{"formula": "bare (100) face of TiN", "case": "surface N atom (bonded to 5 Ti, and to Zn of the adsorbate; level with the adsorbate-free surface's top heavy atom) beside intact adsorbed ZnMe2, 0.86 nm⁻² coverage", "xc": "r²SCAN+rVV10", "min. N-Ti bond distance [Å]": 2.11, "d_max(N–Ti) [Å]": 2.18, "distance from surface N to the bonded Zn atom of the adsorbate [Å]": 2.07}